Computed values

compound, symmetry, system, functional, result, measured
Pb2Se3, C2/m, no spin, rev-vdW-DF2, calculated density 7.40 g/cm³; density of states at the Fermi energy 0.038 per eV per atom, -
TlIBr, I4/mmm, -, r²SCAN+rVV10, calculated density 5.96 g/cm³; energy of cohesion 2.39 eV per atom, -
trigonal Cr5S6, -, -, r2SCAN meta-GGA, calculated density 4.11 g/cm³; formation energy with respect to competing phases -2 meV/atom; energy of cohesion 4.17 eV per atom; density of states at the Fermi energy 0.49 per eV per atom, density 4.26 g/cm³ (trigonal)
Sc2Hf3N4, C2/m, -, r2SCAN meta-GGA, calculated density 9.82 g/cm³; formation energy with respect to competing phases 77 meV/atom; energy of cohesion 7.00 eV per atom; density of states at the Fermi energy 0.33 per eV per atom, -